Compound & Space group & System & Functional & Electron affinity [eV] \\
\hline
KRhSe2 & P-3m1 & (11-20) surface, 9.6 Å film & TASK & 2.71 \\